Calculated properties

Formula	Space group	Case	Theory	Remark	Result
RuPdAs	F-43m, No. 216	As-site Ge, on 1 of 16 sublattice sites	DFT (LDA)	doubtful: it includes the strain energy of another functional's geometry	substitution energy 0.04 eV
HfCuGeSi(101) surface	P4/nmm, No. 129	film 10.3 angstroms in thickness	DFT-r2SCAN	-	work function 4.93 eV